First-principles data

compound; symmetry; case; theory; calculated Eg [eV]
InGa4PAs4; R3m; under an applied pressure of 6 GPa; GAM; 0.4